When CsRbLi2HfSe4 (P2, monoclinic) is calculated with evGW0@r²SCAN, the calculated bandgap is 4.6 eV.